When Vac_Y (q = 0) (site 1 of 2) in triclinic Y2Ga2AlInN6 (#1) (36-atom supercell, referenced to the pure elements) is calculated with DFT (PBE), the ΔEf is 8.45 eV. When rhombohedral NaLiTaNbO6 (#146) is calculated with DFT (PBEsol), the a is 5.278 Å and the lattice parameter c is 14.86 Å.